First-principles data

HSE06 on r²SCAN+rVV10 geometries gives orthorhombic ZrO2 (space group Pbca, antipolar) (pinned to the (111) surface mesh of the polar phase at -3% biaxial strain, own lowest-energy film orientation) (remark: not checked against measurements) a computed band-gap energy of 5.52 eV. harmonic transition-state theory on rev-vdW-DF2 predicts that the reaction Ni(tmeda)Cl* → Ni(tmeda)* + Cl* on Al/Ni-terminated NiAl(110) (tmeda: tetramethylethylenediamine) (remark: this method missed its lab check on barriers; no saddle, as the path falls straight to the products) has a log10(k_1/s⁻¹), forward step, T = 200 °C of 11.1, a log10(k_1/s⁻¹), forward step, T = 300 °C of 11.3, a log10(k_1/s⁻¹), forward step, T = 400 °C of 11.6 and a log10 of the reverse rate coefficient in s⁻¹ per surface site at 300 °C, for unit coverages of the reacting species of 11.2. transition-state theory with Eckart tunneling on CCSD(T)//ωB97X-D3(BJ) predicts that the exchange reaction SiCl4(g) + SiH4(g) → SiHCl3(g) + SiH3Cl(g) (remark: not checked against measurements) has a base-10 logarithm of the limiting high-pressure rate constant k_∞ in cm³ molecule⁻¹ s⁻¹ at 100 °C of -40.5, a base-10 logarithm of the limiting high-pressure rate constant k_∞ in cm³ molecule⁻¹ s⁻¹ at 200 °C of -34.7, a base-10 logarithm of the limiting high-pressure rate constant k_∞ in cm³ molecule⁻¹ s⁻¹ at 300 °C of -30.8 and a base-10 logarithm of the limiting high-pressure rate constant k_∞ in cm³ molecule⁻¹ s⁻¹ at 400 °C of -28.1. r2SCAN meta-GGA predicts that an In atom (neighbours O at 2.11, 2.21, 2.22, 2.34 and 2.46 Å; H at 1.84 Å; nearest metal In at 3.36 Å; 1.84 Å from the defect) at an O vacancy holding two H (charge 0; as two H on metals; the missing O was bonded to 3 In; nearest metals In at 1.7 Å, In at 2.3 Å, In at 2.3 Å, In at 3.1 Å and In at 3.6 Å) in amorphous mixed oxide of indium, gallium and zinc in the atomic proportions 10:1:1 (remark: such values missed their lab check, which had only other elements; a learned potential made the glass; the sign means little, as η is near 1) has a ¹¹⁵In quadrupolar coupling constant C_Q of -258 MHz and an asymmetry parameter η of the electric field gradient tensor of 0.91. LAK + defect scattering theory predicts that Ti on Al's site in Ni2Al3 (P-3m1) (the 2d Al site) (remark: not checked against measurements) has a Tr(Δρ_0)/(3c) (c → 0) of 13.5 μΩ cm per at.%. LAK on r²SCAN geometries predicts that an O vacancy (charge +1; the missing O was bonded to 2 Ga and 1 Zn; nearest metals Ga at 1.4 Å, Ga at 1.8 Å, Zn at 2.6 Å, Ga at 3.5 Å and Zn at 3.6 Å) in amorphous gallium zinc oxide with an atomic Ga:Zn ratio of 2:1 (remark: not checked against measurements; a learned potential made the glass; this form is never the stable one in HSE06) has a standard deviation σ of the entire In, Ga and H hyperfine pattern in ESR of 52.3 mT, a standard deviation of the full EPR spectrum due to In, Ga and H hyperfine splittings excluding the largest-contributing nucleus of 35.5 mT and a normalized participation ratio of the spin density (~170-atom cell) of 0.049. r2SCAN meta-GGA gives Ni replacing Al at the (101)[010] STGB in θ-CuAl2 (one segregated atom for every 0.92 nm² of boundary) (remark: not checked against measurements; a lower structure of the clean boundary exists) a Rice-Wang change in work of separation per solute atom, solute at its most stable site on either fracture surface (negative if embrittling) of 0.70 eV, a work of separation with solute minus that without, per area (solute at the most stable site of either fracture surface) of 0.12 J m-2 and a segregation energy at the free surface for the solute in its preferred site on either fracture surface, zero at a substitutional site in bulk CuAl2 (negative = segregates) of -0.15 eV. harmonic transition-state theory on optB88-vdW//rev-vdW-DF2 gives the reaction N(CH3)2* → CH3NCH2* + H* on Si-terminated NiSi2(111) (remark: the same calculation in rev-vdW-DF2 missed its lab check on barriers) a log10(k_1/s⁻¹), forward step, T = 200 °C of 3.3, a log10(k_1/s⁻¹), forward step, T = 300 °C of 4.9, a log10(k_1/s⁻¹), forward step, T = 400 °C of 6.0 and a log10 of the reverse rate coefficient in s⁻¹ per surface site at 300 °C, for unit coverages of the reacting species of 9.4. LAK on r²SCAN geometries predicts that As-site-doped InAs (F-43m) with 6.6×10²⁰ Ge atoms per cm³ (3.7% of that sublattice) (periodic doping, neutral charge state, lattice vectors held at pristine r2SCAN+rVV10 values, SOC off) (remark: the same calculation in HSE06 missed its lab check) has a rigid-band blue shift of the absorption edge of the undoped host at the same hole density of 0.382 eV, a plasma effective mass of holes (undoped host, rigid bands, same carrier density) of 0.494 m_e and an unscreened Drude plasma frequency of the pure host with equivalent rigid-band hole doping of 1.35 eV. HSE06 ΔSCF on r²SCAN geometries predicts that an O atom (neighbours Ga at 1.84 Å (which has 4 O), Ga at 1.87 Å (4 O), Ga at 1.88 Å (4 O); 2.75 Å from the defect) at interstitial H (charge -1; as H on metal; nearest metals Ga at 1.8 Å, Zn at 1.9 Å, In at 2.0 Å, Ga at 3.3 Å and Zn at 3.7 Å) in amorphous In-Ga-Zn oxide (In:Ga:Zn = 2:2:1) (remark: not checked against measurements; a learned potential made the glass; usually not the lowest form at this charge; without the cell's charged background, about 0.2 eV higher per unit of positive charge) has an oxygen 1s core-level binding energy minus its mean value in the film without defects of 0.83 eV. r2SCAN meta-GGA predicts that Bi-substituted 3C-SiC (F-43m, 0.926% of the Si sublattice, dopant concentration 4.5×10²⁰ cm⁻³) (without spin-orbit coupling, periodic arrangement of neutral dopant atoms, undoped bulk r2SCAN cell dimensions) (remark: the same calculation in HSE06 missed its lab check) has a Fermi energy measured from the top of the valence band of 2.025 eV, an optical (conductivity) effective mass of electrons of 0.329 m_e and a bare plasma frequency ω_p of 1.37 eV. ωB97M-V//ωB97X-D3(BJ) gives the gas-phase dissociative electron attachment e⁻ + Zr(NCO)(OMe)3 → Zr(OMe)3⁻ + NCO (remark: not checked against measurements) a thermochemical threshold E_th(0 K) of 4.97 eV.